Simulation summary

The band of the Si-O stretch of OH bonded to Si (mixed with the motion of the slab's own bonds; bend of OH bonded to Si; the 2nd highest in wavenumber of 3 such; 2 modes per cell) at the reacting site after the step O-H* + HfCl4 → O-HfCl3* + HCl on (10-10) surface of α-quartz SiO2 bearing 7.6 vicinal silanols per nm² (computational cell 1.3 nm² in area) was studied in r2SCAN+rVV10 (remark: the product may have lower forms), where its average bond length for the stretching mode equals 1.630 Å and its axial component of the bond's Cartesian interatomic force constant equals 25.7 eV/Å².